orthorhombic Zn2Cu (Pnma) by r²SCAN -> interband ε2 (3 eV) 20, interband ε2 (5 eV) 4.2
cubic Ir6Sr4O19 (I23), iridium-193 Mössbauer spectra by r²SCAN -> isomer shift against Ir metal (Ir) 0.03 mm/s